Within PBEsol, N diffusion along the Σ7 (321)[-111] symmetric tilt grain boundary in bcc Mo (remark: the same calculation in r2SCAN missed its lab check) is found to have an E(substitutional N) − E(most stable N state there) of 1.28 eV and an energy of N in the interstitial position above its ground-state configuration there of 0.00 eV. Within RPBE on rescaled r²SCAN geometries, cleavage along a (111) plane doped with S at Cu sites in Cu (space group Fm-3m) (S areal density 9.04 nm⁻², i.e. 1 per 2 in-plane primitive cells, uncharged cell, interlayer spacing 2.06 Å at the cut) (remark: not checked against measurements) is found to have a rigid ΔW_sep per S atom (doped minus pure crystal) of -1.07 eV, a peak cohesive stress in unrelaxed cleavage, approximated by the stress at r2SCAN's peak-stress opening of 7.42 GPa and an estimated change in peak cohesive stress (σ_max − σ_max,pure)/σ_max,pure at the r2SCAN peak-traction opening of -57.2 %. Within B2GP-PLYP-D3(BJ)//ωB97X-D3(BJ), gaseous Ru(PF3)5 (name: pentakis(trifluorophosphine)ruthenium) (remark: not checked against measurements) is found to have an ionisation energy (vertical) of 9.38 eV, an adiabatic ionization potential of 8.01 eV, an AEA of 1.34 eV and a first VDE of the corresponding monoanion of 3.15 eV. the reaction Co(iPr-amd)2* → Co(CH3CH(CH3)NC(CH2)NCH(CH3)CH3)(iPr-amd)* + H* on Si-terminated CoSi2(111) precovered with 4.0 I per nm² (1.49 nm² cell, iPr-amd: N,N'-diisopropylacetamidinate) was studied in harmonic transition-state theory on RPBE//rev-vdW-DF2 (remark: may be too fast, as any rise to the separated fragments isn't counted; may be bound too weakly, as this method favours another spin; the reactant is unbound in this method, so this means little), where its lg(k_fwd/s⁻¹) at 200 °C equals -11.2, its lg(k_fwd/s⁻¹) at 300 °C equals -7.2 and its lg(k_fwd/s⁻¹) at 400 °C equals -4.3. Within r²SCAN ΔSCF on r²SCAN+rVV10 geometries, a Hf atom (bonded to 4 Cl, and to 2 O of the surface) of intact adsorbed HfCl4 on unfunctionalized (10-10) face of ZnO in the wurtzite structure (surface coverage 0.75 nm⁻²) (remark: not checked against measurements; less sure for a transition metal in a compound) is found to have a ΔBE_initial(Hf 4f7/2) vs. Hf bonded to 4 Cl in HfCl4(g) of -0.12 eV. An In atom (with a share of the trapped electrons; neighbours O at 2.05, 2.09 and 2.23 Å; nearest metal Ga at 2.62 Å; 2.1 Å from the defect) at an O vacancy holding one H (charge -1; as H on metal; the missing O was bonded to 2 In, 1 Ga and 1 Zn; nearest metals Ga at 2.1 Å, In at 2.1 Å, Zn at 2.5 Å, In at 2.5 Å and In at 3.6 Å) in amorphous In-Ga-Zn oxide (In:Ga:Zn = 3:2:1) was studied in HSE06 on r²SCAN geometries (remark: such values missed their lab check, which had only other elements; a learned potential made the glass; metals trap two of the electrons, and in HSE06 such forms are almost never as stable as charge +1; includes a lasting rearrangement of the glass), where its C_Q (e²qQ/h) of ¹¹⁵In equals -442 MHz and its EFG asymmetry parameter η equals 0.68. An N atom (in C8H17N2Ni; bonded to 2 C and Ni; accepting an H bond from O; one of 2 alike) of the adsorbed product of the step O-H* + Ni(iPr-amd)2 → O-Ni(iPr-amd)* + HiPr-amd (iPr-amd = N,N'-diisopropylacetamidinato) on SiO2(101) (α-cristobalite, single SiOH: 4.9 nm⁻²) (surface coverage 0.61 nm⁻²) was studied in PBEsol ΔSCF on r²SCAN+rVV10 geometries (remark: not checked against measurements; the product may have lower forms), where its N 1s CLS relative to N coordinated to 3 H in an isolated NH3 molecule equals -1.67 eV. An H atom (neighbours Ga at 1.63 Å (which has 5 O), Zn at 2.19 Å (4 O); nearest O at 2.50 and 2.51 Å) at interstitial H (charge -1; as H on metal; nearest metals Ga at 1.6 Å, Zn at 2.2 Å, Ga at 2.5 Å, Zn at 2.9 Å and Zn at 3.0 Å) in amorphous Ga-Zn-O with Ga:Zn = 1:1 was studied in r²SCAN (remark: such values missed their lab check, which had only other elements; a learned potential made the glass; usually not the lowest form at this charge), where its C_Q(²H) equals 0.057 MHz and its EFG asymmetry parameter η equals 0.14. Be_N in Ti2AlN (space group P63/mmc) was studied in r²SCAN (remark: not checked against measurements), where its dissolution energy of Be with bulk Be and N2 as reference states equals 5.79 eV. Within r²SCAN, Ge on In's site at the In core of the Lomer edge dislocation in InP (space group F-43m) (Burgers vector 1/2⟨110⟩, line along ⟨110⟩, glide plane (001), core structure: 5/7 ring, one defect per 16.7 Å of line) (remark: the crystal between the cell's cores is strongly sheared) is found to have a nearest-neighbour distance of Ge in the bulk, charge state +1 of 2.38 Å and a Löwdin charge of Ge in the bulk, charge state +1 of 0.35 e. Mg_Si in 3C-SiC (space group F-43m) (spin magnetic moments of 1 and 0 μB in charge states -1 and -2, respectively) was studied in r²SCAN (remark: such values missed their lab check), where its effective phonon energy ħΩ in charge state -1, along the -1/-2 configuration coordinate equals 60 meV, its Franck–Condon energy EFC in final charge state -2, from the ground-state geometry of initial charge state -1 equals 0.36 eV, its Huang–Rhys factor for lattice relaxation after the charge-state change -1 → -2, evaluated in charge state -2 equals 4.6 and its effective phonon energy ħΩ in charge state -2, along the -1/-2 configuration coordinate equals 69 meV. Within PW6B95-D3(BJ)//ωB97X-D3(BJ), the abstraction reaction Br + Rh(Me-amd)(CO)2 → HBr + Rh(CH3NC(CH2)NCH3)(CO)2 (gas phase) (Me-amd: N,N'-dimethylacetamidinate) (remark: the same calculation in ωB97M-V missed its lab check on transition metals' reaction enthalpies) is found to have a ΔrH(298 K) of 34.8 kJ mol⁻¹. Within ωB97M-V//ωB97X-D3(BJ), gaseous Fe(OAc)3⁺ (triplet, cation of: tris(acetato)iron) (remark: the quintet is spin-contaminated, so the true gap may differ much) is found to have an electronic energy of the quintet relative to the triplet of 0.51 eV. An O atom (bonded to 2 Ga and 1 Zn at 1.81 to 2.07 Å) in amorphous Ga-Zn-O with Ga:Zn = 5:1 (quenched, defect-free, sample ID 7) was studied in r²SCAN with semicore states (remark: such values missed their lab check; a learned potential made the glass; the sign means little, as η is near 1), where its ¹⁷O quadrupolar coupling constant C_Q equals -5.30 MHz. Within a collision-limit estimate on r²SCAN-D4//PBE0-D3(BJ), the gas-phase reaction HfCpMe3 → HfCpMe2 + Me (remark: not checked against measurements) is found to have an upper bound on log10(k∞/s⁻¹) at 200 °C of -15.8, an upper bound on log10(k∞/s⁻¹) at 300 °C of -9.9 and an upper bound on log10(k∞/s⁻¹) at 400 °C of -5.8. A Ga atom (bonded to 4 O; to 5 O without the defect; 2.16 Å from the defect) at an O vacancy (charge +2; the missing O was bonded to 3 Ga; nearest metals Ga at 1.9 Å, Ga at 2.2 Å, Ga at 2.8 Å, Ga at 3.0 Å and Ga at 3.3 Å) in amorphous In-Ga oxide (In:Ga = 1:5) was studied in r²SCAN (remark: not checked against measurements; a learned potential made the glass; includes a lasting rearrangement of the glass; without the cell's charged background, about 0.2 eV higher per unit of positive charge; with the core hole its sign may differ), where its Ga 1s XPS binding energy shift (initial-state approximation) referenced to the mean of all Ga sites in the defect-free film equals -0.43 eV and its Ga 1s binding energy shift in the initial-state approximation, relative to the same atom without the defect equals -0.14 eV. The etch step *Y + *OH + HF(g) + HF(g) → *Y-F + HF(g) + H2O(g) (HF turning OH into H2O, with a second HF as the proton's relay) on hydroxylated bixbyite Y2O3(111), with 3.1 bridging OH per nm² (1.94 nm² cell) was studied in HSE06-D3(BJ)//r²SCAN+rVV10 (remark: not checked against measurements; a barrierless path may exist; a higher saddle may lie on the way; the product is barely a minimum; the saddle covers only a later part of the step; the saddle covers only part of the step; the saddle may be that of another motion), where its energy barrier of the back reaction from the adsorbed products equals 0.02 eV. Within PBE0-D3(BJ) on r²SCAN+rVV10 geometries, the reaction Si-O + HBr → Si-Br + H-O of one molecule with one Si-O bond in carbon-doped oxide (SiCOH) with one CH3 for every three Si (amorphous Si30C10O55H30 model) (for a single site chosen for its low-energy product, bond length 1.63 Å, the Si under attack bound to 3 O and 1 C and the departing O to 2 Si at 151° to that bond) (remark: the glass is a bond-switching model) is found to have a theoretical gamma-point energy gap of the simulation cell before exposure to the molecule of 8.00 eV, a theoretical Eg(Γ) of the cell in the reactant complex of 7.15 eV, a theoretical transition-state band gap at Γ of 6.39 eV and a theoretical zone-center band gap of the reacted supercell of 7.62 eV. the gas-phase reaction MoCp2 + Si(OH)(NH2)3 → MoH(OSi(NH2)3)Cp2 (second reactant: a molecular model of a silanol on nitride; surface modeled: silicon nitride) was studied in PBE0-D3(BJ)//ωB97X-D3(BJ) (remark: not checked against measurements), where its ΔrH(298 K) equals -87.1 kJ mol⁻¹. Within r²SCAN, interstitial H in amorphous In-Si oxide (In:Si = 14:1) (charge -1, as a hydroxyl whose O is bonded to In at 2.13 Å, In at 2.23 Å, In at 2.48 Å, with the next O 1.91 Å from H) (remark: a learned potential made the glass; this method's wavenumbers just missed their lab check) is found to have an O-H stretching mode frequency (harmonic) of 3405 cm^-1, an oxygen–hydrogen bond length of 0.981 Å and a net Bader charge of H of 0.59 e. An O atom (bonded to 1 In and 3 Ga; 3.25 Å from the defect) at an O vacancy with one H 3.5 Å away (charge -1; as H on metal; the missing O was bonded to 1 In and 2 Ga; the metals nearest to the vacant site are In at 1.5 Å, Ga at 1.7 Å, In at 2.6 Å, Ga at 2.9 Å and Ga at 3.2 Å) in amorphous InGaZnO_x (In/Ga/Zn molar ratio 1/2/1) was studied in HSE06 on r²SCAN geometries (remark: such values missed their lab check; a learned potential made the glass; metals trap two of the electrons, and in HSE06 such forms are almost never as stable as charge +1), where its ¹⁷O quadrupolar coupling constant C_Q equals 3.02 MHz. the elementary step SiH2I2* → SiHI2* + H* on CoSi(100) (Co/Si termination) precovered with 1.9 ethylcyclopentadienyl (EtCp) per nm² (in-plane cell area 1.56 nm²) was studied in rev-vdW-DF2 (remark: this method missed its lab check on clean surfaces' barriers; the clean surface's cell may differ in width; the clean surface's value is doubtful), where its ΔΔE_TS (covered − clean, each vs. gas phase) equals -0.24 eV. the perovskite polymorph of KNbO3 (monoclinic Cm film, (110) epitaxy, isotropic in-plane strain +2%, pseudocubic b ≥ a) was studied in r²SCAN+rVV10 (remark: not checked against measurements; functionals give different space groups; one mode may be slightly unstable), where its average polar displacement of Nb along a equals 0.109 Å, its average polar displacement of Nb along b equals 0.111 Å and its mean Nb polar displacement ⟨uc⟩ equals 0.159 Å. A C atom (in C16H41HfN4; bonded to 2 H, N and C; C-N 1.47 Å, C-C 1.52 Å; one of 5 alike) of reacted Hf(NEt2)4 (turned into C16H41HfN4 (with H from the slab, on O)) on hydroxylated m-HfO2(-111) with terminal and bridging OH coverages of 2.3 and 2.3 nm⁻² (surface coverage 0.57 nm⁻²) was studied in PBEsol ΔSCF on r²SCAN+rVV10 geometries (remark: not checked against measurements; other products may be lower), where its core-level C 1s binding-energy shift (relative to C bonded to 2 H, N and C in gaseous Hf(NEt2)4, a mean over 8 such atoms) equals -0.45 eV. Si on N's site in YAl3N4 (space group Cm) (an ordered alloy, on the 2a site with 4 Al neighbours at a mean 2.02 Å) was studied in HSE06 (remark: a lower state may be missing; a charge may not be stable; the host's gap may be too narrow; not checked against measurements), where its (4+/3+) CTL above the VBM equals 1.62 eV and its (4+/3+) CTL below the CBM equals 2.11 eV. O-deficient Sr-doped monoclinic HfO2 (P21/c), 3.12% of cations replaced by Sr, 1.56% of O sites vacant to balance the dopant and 3.12% more vacant and uncompensated (unstressed, disorder represented by a single Hf31SrO61 quasirandom cell) was studied in r²SCAN+rVV10, where its crystal density equals 9.991 g/cm³ and its effective frequency of the polar phonons equals 344 cm^-1. the oxygen-vacancy–fluorine complex near the interface of amorphous-Al2O3-capped monolayer WSe2 (1.7 Å into the a-Al2O3 from interface 1) was studied in r²SCAN+rVV10 (remark: one site in one model; not checked against measurements), where its passivation energy with atoms taken from or released to F2 molecules, EF at mid-gap of 1L WSe2 (negative exothermic) equals -5.42 eV and its passivation reaction energy (negative if exothermic) from HF, releasing 1/2 H2 (Fermi level at mid-gap of monolayer WSe2) equals -2.60 eV. The ligand transfer F* + SiHCl(CH3)2 → Cl* + SiHF(CH3)2, which hands Cl to a top Ga atom (originally bonded to 6 F) on GaF3 (01-12) facet at its site of sixfold coordination (surface area of 2.01 nm² per cell) was studied in r²SCAN+rVV10, where its d_Cl-Ga (new bond, product) equals 2.13 Å. Within r²SCAN, H_i in rhombohedral LaAlO3 (spin magnetic moments of 1 and 0 μB in charge states 0 and -1, respectively) (remark: one charge is never the lowest (negative U); this method missed its lab check) is found to have a (0/-) CTL above the VBM of 2.50 eV and a (0/-) CTL below the CBM of 1.89 eV. A nearest-neighbor Hf_La–Al_La pair in hexagonal La2O3 (space group P-3m1) (minimum-energy configuration at every charge state) was studied in r²SCAN (remark: not checked against measurements), where its charge-state -1 relaxation volume, Fermi level pinned to the valence band edge equals -7.8 Å³, its Ω_rel for q = -1 with EF at the conduction-band minimum equals -8.1 Å³, its strain derivative of the defect formation energy, dE_f/dε, for biaxial tension in the (001) plane, q = -1, EF at the VBM equals 189 meV/%, its strain derivative of the defect formation energy for uniaxial stress along [100] (tensile strain positive), charge state -1, EF at the VBM, minimum over defect orientations equals -32 meV/% and its maximum strain derivative of the defect formation energy over orientations, uniaxial tension along [100], charge state -1, Fermi level at the VBM equals 70 meV/%. An O atom (bonded to 3 In; 1.79 Å from the defect) at interstitial H (charge +1; as a hydroxyl; nearest metals Zn at 2.5 Å, In at 2.8 Å, In at 2.9 Å, In at 2.9 Å and In at 3.0 Å) in amorphous InGaZnO_x (In/Ga/Zn molar ratio 10/1/1) was studied in r²SCAN (remark: such values missed their lab check; a learned potential made the glass), where its ¹⁷O quadrupolar coupling constant C_Q equals -4.30 MHz and its EFG asymmetry parameter η equals 0.67. amorphous InGaZnO4 (quenching rate = 270 K/ps) with one O atom replaced by Cl (O site originally coordinated by two Zn at 1.87 and 1.98 Å and two In at 2.08 and 2.22 Å) was studied in DD-PBE0 (remark: a learned potential made the glass; not checked against measurements; one site in one model; one of its charges may have a lower form; includes a lasting rearrangement of the glass), where its (+/-) CTL below the CBM equals -0.28 eV.